Calculated properties

Within r2SCAN, CoV3S8 (space group P63mc) is found to have a nearest-neighbour bond length d(Co–S) of 2.24 Å and a nearest-neighbour bond length d(V–S) of 2.27 Å. CeMnIrO6 (space group P-31c) was studied in r2SCAN+U, where its nearest-neighbour bond length d(Ir–O) equals 1.95 Å, its nearest-neighbour bond length d(Mn–O) equals 2.15 Å and its nearest-neighbour bond length d(Ce–O) equals 2.24 Å.